First-principles data

compound & symmetry & case & theory & remark & result \\
\hline
Ca2SnO4 & Pbam & Ca on Sn's site & r2SCAN with HSE06 band edges & - & no. of unpaired e⁻ (charge +1) 1; no. of unpaired e⁻ (charge 0) 0.00; no. of unpaired e⁻ (charge -1) 1; no. of unpaired e⁻ (charge -2) 0.00 \\
SrBa$_2$SeO$_6$ & Fm$\bar{3}$m & Ba-site vacancy & r2SCAN with HSE06 band edges & - & no. of unpaired e⁻ (charge +2) 2; no. of unpaired e⁻ (charge +1) 1; no. of unpaired e⁻ (charge 0) 0.00; no. of unpaired e⁻ (charge -1) 1; no. of unpaired e⁻ (charge -2) 0.00 \\
C$_2$H$_5$NaO$_6$P$_2$Zn & P2$_1$/c & N substituting for O, crystallographic site 4e, x/a = 0.38, y/b = 0.54, z/c = 0.08 & r2SCAN+rVV10 with HSE06 band edges & - & no. of unpaired e⁻ (charge +1) 0.00; no. of unpaired e⁻ (charge 0) 1; no. of unpaired e⁻ (charge -1) 0.00 \\
CuLi$_2$NaBr$_4$ & I$\bar{4}$2m & Li-site vacancy & r2SCAN+rVV10 with HSE06 band edges & further charges may be stable & no. of unpaired e⁻ (charge 0) 1; no. of unpaired e⁻ (charge -1) 0.00 \\
4H-SiC & P6$_3$mc & Ru substituting for C, position 2a, x/a = 0, y/b = 0, z/c = 0.19 & r2SCAN with HSE06 band edges & - & no. of unpaired e⁻ (charge +3) 1; no. of unpaired e⁻ (charge +2) 2; no. of unpaired e⁻ (charge +1) 1; no. of unpaired e⁻ (charge 0) 0.00; no. of unpaired e⁻ (charge -1) 1; no. of unpaired e⁻ (charge -2) 0.00 \\
Sn$_2$Al$_2$Ca$_2$O$_9$ & Pbcn & Sb substituting for Sn & r2SCAN with HSE06 band edges & - & no. of unpaired e⁻ (charge +1) 0.00; no. of unpaired e⁻ (charge 0) 1; no. of unpaired e⁻ (charge -1) 0.00 \\
ordered Mg$_{0.25}$Zn$_{0.75}$Se & P$\bar{4}$3m & Zn-site vacancy & r2SCAN with HSE06 band edges & - & no. of unpaired e⁻ (charge -1) 1; no. of unpaired e⁻ (charge -2) 0.00 \\
TiBa$_2$OF$_6$ & Cc & S substituting for F, position 4a, x/a = 0.06, y/b = 0.41, z/c = 0.18 & r2SCAN with HSE06 band edges & further charges may be stable & no. of unpaired e⁻ (charge +3) 0.00; no. of unpaired e⁻ (charge +2) 1; no. of unpaired e⁻ (charge +1) 0.00; no. of unpaired e⁻ (charge -1) 0.00 \\
scheelite-type YVO4 & I41/a & interstitial O & r2SCAN with HSE06 band edges & - & no. of unpaired e⁻ (charge +2) 0.00; no. of unpaired e⁻ (charge +1) 1; no. of unpaired e⁻ (charge 0) 0.00; no. of unpaired e⁻ (charge -2) 0.00 \\
CsPrS2 & R-3m & Cs vacancy & r2SCAN+rVV10 with HSE06 band edges & further charges may be stable & no. of unpaired e⁻ (charge 0) 1; no. of unpaired e⁻ (charge -1) 0.00 \\
stannite Ag2CdGeSe4 & I-42m & Ge vacancy & r2SCAN+rVV10 with HSE06 band edges & further charges may be stable & no. of unpaired e⁻ (charge +2) 0.00; no. of unpaired e⁻ (charge +1) 1 \\
Sr2ZnSi2O7 & P-421m & Zn on Sr's site & r2SCAN with HSE06 band edges & - & no. of unpaired e⁻ (charge +1) 1; no. of unpaired e⁻ (charge 0) 0.00; no. of unpaired e⁻ (charge -1) 1; no. of unpaired e⁻ (charge -2) 0.00 \\